DFT results

| Formula | Symmetry | System | Method | Volume [A^3/atom] |
|---|---|---|---|---|
| Ni9PtFe2 | P4/mmm, #123 | +4.5% equibiaxial strain in (100) | MACE-MPA-0 (machine-learned potential) | 11.9 |